Crystal  System  Functional  Remark  Interatomic distance from the attacked Nb center to the leaving-group O [Å]  Nb–O distance (attacked atom to the molecule's O) [Å]  Distance d(O–H) between the molecule's O and the H being transferred [Å]  O(leaving)–H(transferred) distance [Å]
Nb2O5 with an amorphous structure  reaction Nb-O + CH3OH → Nb-OCH3 + H-O of one molecule with one Nb-O bond, state: product, site: one 3.39 Å bond selected for low TS energy, attacked Nb neighbours: 5 O, leaving O neighbours: 2 Nb, angles to the bond at O: 113°, 134°  r2SCAN+rVV10  a learned potential made the glass; other bonds change too; the attacked bond doesn't fully break  3.49  2.07  2.99  0.98